Relaxed structures from a DFT study of one impact of a neutral 25 eV Ne atom on bare monoclinic HfO2(-111); incident along the normal, on a line that passes 0.80 Å from O 1.2 Å below the top and 1.59 Å from Hf 1.2 Å below the top

They can include metastable forms, forms that only their symmetry keeps from distorting, and reference structures, such as a clean host or a free molecule. Many lattices were held, and may come from another functional. Learned potentials proposed many of the starting structures, and made any amorphous part.

A slab after an impact (48 Hf, 1 Ne and 96 O atoms), relaxed in r2SCAN with the first 27 atoms held:
145
Lattice="11.8704 0 0 -4.9449 11.0328 0 0 0 26" pbc="T T F"
O 7.925 3.174 2
O 2.319 6.852 2
O -3.286 10.529 2
O 10.59 0.416 2.448
O 4.985 4.093 2.448
O -0.62 7.771 2.448
O 4.385 0.5 2.553
O -1.22 4.177 2.553
O 5.045 7.855 2.553
O 8.164 0.628 2.949
Hf 9.442 2.306 2.904
O 2.559 4.306 2.949
Hf 3.837 5.984 2.904
O -3.046 7.983 2.949
Hf -1.768 9.662 2.904
O 1.771 1.988 3.136
O 8.036 5.665 3.136
O 2.431 9.343 3.136
Hf 3.791 2.556 3.16
Hf -1.815 6.234 3.16
Hf 4.451 9.911 3.16
Hf 6.25 0.095 3.445
Hf 0.579 0.316 3.425
Hf 0.645 3.773 3.445
Hf 6.844 3.994 3.425
Hf 6.911 7.45 3.445
Hf 1.239 7.671 3.425
O 5.829 2.098 3.947
O 0.224 5.777 3.946
O 6.491 9.452 3.942
O -0.575 2.208 4.151
O 5.691 5.881 4.161
O 0.088 9.557 4.156
O 8.514 3.052 4.497
O 2.915 6.732 4.504
O -2.687 10.408 4.498
O 3.733 2.916 5.129
O -1.87 6.596 5.129
O 4.392 10.267 5.123
O 6.647 0.159 5.505
O 1.041 3.847 5.506
O 7.304 7.521 5.507
O 0.242 0.28 5.717
O 6.502 3.951 5.746
O 0.899 7.625 5.744
Hf 5.483 2.027 6.063
Hf -0.12 5.705 6.06
Hf 6.147 9.384 6.056
O 4.221 0.413 6.206
O -1.394 4.095 6.191
O 4.878 7.769 6.212
Hf -0.273 2.253 6.275
Hf 5.988 5.934 6.294
Hf 0.393 9.603 6.29
Hf 8.534 3.495 6.484
Hf 2.932 7.173 6.499
Hf -2.671 10.858 6.484
O 9.665 1.677 6.603
O 4.059 5.354 6.623
O -1.541 9.031 6.614
Hf 8.395 0.091 6.763
Hf 2.79 3.776 6.774
Hf -2.819 7.462 6.768
O 1.792 1.829 7.065
O 8.048 5.507 7.063
O 2.457 9.173 7.078
O 7.238 1.92 7.283
O 1.629 5.606 7.299
O -3.968 9.295 7.27
O 4.463 2.831 7.638
O -1.149 6.502 7.638
O 5.118 10.189 7.615
O -0.204 2.731 8.306
O 0.445 10.041 8.326
O 6.026 6.367 8.35
O 8.873 3.603 8.672
O 3.288 7.265 8.701
O -2.325 10.961 8.669
O 8.054 0.011 8.911
O 2.471 3.717 8.919
O -3.166 7.389 8.908
Hf 1.45 1.748 9.188
Hf 7.725 5.416 9.17
Hf 2.133 9.095 9.215
O 0.162 0.186 9.269
O 6.448 3.835 9.335
O 0.844 7.524 9.333
Hf 7.572 2.023 9.467
Hf 1.975 5.717 9.495
Hf -3.631 9.431 9.473
Hf 4.521 3.28 9.685
Hf -1.09 6.967 9.662
O 6.304 8.781 9.716
Hf 5.165 10.62 9.664
O 5.628 1.423 9.753
O 0.045 5.116 9.797
Hf -1.239 3.502 9.866
Hf 5.018 7.181 9.943
Hf -0.583 10.846 9.883
O 9.609 1.595 10.181
O -1.618 8.931 10.219
O 4.013 5.277 10.285
O 3.196 1.68 10.434
O -2.393 5.372 10.424
O 3.88 9.012 10.474
O 0.495 2.572 10.823
O 6.75 6.152 10.848
O 1.133 9.909 10.836
O -3.542 10.064 11.427
O 7.591 2.463 11.458
O 2.041 6.291 11.477
O 5.519 10.728 11.732
O 4.838 3.291 11.786
O -0.785 7.015 11.784
O 10.3 3.447 11.979
Ne 6.87 8.429 11.995
O -0.927 10.799 12.002
O 4.81 7.157 12.178
Hf 9.294 1.544 12.483
Hf 3.566 1.758 12.482
Hf -1.944 5.433 12.479
Hf -1.984 8.933 12.529
O 2.465 3.608 12.639
Hf 3.677 5.253 12.554
Hf 4.232 9.213 12.648
O 3.076 10.946 12.631
Hf 0.466 3.031 12.772
Hf 6.816 6.316 12.802
Hf 1.082 10.331 12.789
O -3.124 7.142 12.896
O 8.009 4.744 12.987
Hf 6.638 3.072 13.094
Hf 1.069 6.954 13.08
Hf -4.627 10.724 13.127
O 1.711 1.337 13.205
O 2.323 8.643 13.197
O 5.428 1.329 13.431
O -0.118 5.055 13.403
O 11.125 1.526 13.503
O -0.14 8.801 13.507
O 5.537 4.947 13.593
O 5.721 9.481 13.908
O -3.121 9.684 13.924
O 8.192 2.25 13.967
O 2.566 6.022 13.977
